Benchmark for V3Fe3C (Fd-3m)

Lattice constant a: calculated: DFT-PBE 10.76 Å | expt.: 10.897 Å (η carbide, Fe3W3C type, X-ray diffraction); 10.877 Å (eta (filled Ti2Ni type))